Computed values

Task: estimate the transition-state theory on optB88-vdW//r²SCAN+rVV10 result for H2O adsorbed on a full inhibitor layer of (dimethylamino)trimethylsilane (bound by SiMe3(NMe2) + H* → SiC3H9* + C2H7N; 2.7 per nm²) on amorphous MoO3 with 4.1 OH/nm² (model of the native oxide on Mo) (10 Pa gas pressure, 1.46 nm² cell) (remark: r2SCAN+rVV10 missed its lab check on layers' densities and losses; one patch of a glass that a learned potential made).
Answer: log10 θeq of the intact molecule at 250 °C, neglecting reactions -8.1

Task: estimate the rev-vdW-DF2 result for the bond-breaking step that turns adsorbed CH2C(N)NH into adsorbed CH2C(N)N plus hydrogen adatom on Ni/Si-terminated NiSi(111) (remark: the surface itself rearranges).
Answer: stretched N-H bond length in the TS geometry (bond breaking) 1.65 Å, abs(ν_imag) at the TS, rigid slab 990 cm-1, Bader charge on the adsorbate in the transition state (net) -2.58 e and change in forward activation energy on including zero-point energy -0.20 eV

Q: What does r²SCAN with semicore states give for a Ga atom (bonded to 4 O at 1.82 to 1.86 Å) (the lower in coupling of 2 such) in amorphous InGaO_x (In/Ga = 3/1) (sample 4, generated by quenching, no defect introduced) (remark: such values missed their lab check; a learned potential made the glass)?
A: The NQCC C_Q for Ga-71 is 9.9 MHz.

Q: What does rev-vdW-DF2 give for the reaction CH2CH* → CH2* + CH* on Si-terminated Mo3Si(110)?
A: The C–C distance at the transition state (breaking bond) is 2.06 Å, the abs(ν_imag) at the TS, rigid slab is 461 cm-1, the Bader charge on the adsorbate in the transition state (net) is -1.75 e and the change in forward activation energy on including zero-point energy is -0.11 eV.